PBEsol on HSE06 geometries run on cubic Y2O3 (Ia-3), F on O's site next to a vacancy of O, charge 0, spin 1/2, about C1 symmetry, nucleus: Y with 6 O at 2.26 to 2.34 Å, 3.75 Å from the atom with the most spin (remark: hardly checked against measurements for such a metal; the orbital term is left out, and may be large; the isotropic part lacks core polarization) finished: isotropic part of the ⁸⁹Y hyperfine tensor = -13.2 MHz, anisotropic ⁸⁹Y hyperfine parameter b (A∥ = a + 2b) = -0.90 MHz